[r2SCAN meta-GGA] cubic hafnium(IV) nitride, non-spin-polarized: formation enthalpy = -1.79 eV atom⁻¹
[r2SCAN meta-GGA] LiAlSi₂ (space group Imm2): formation enthalpy = -0.12 eV atom⁻¹
[r²SCAN+rVV10] MoGe3P5 (space group P63/mmc): formation enthalpy = -0.15 eV atom⁻¹
[r²SCAN+rVV10] PtInGaSe₅ (space group C2/c), non-spin-polarized: formation enthalpy = -0.55 eV atom⁻¹